DFT results

| Compound | Symmetry | Method | ΔEf [eV per atom] |
|---|---|---|---|
| Ba2GdInSe5 | Cmc21 | B3LYP | -1.89 |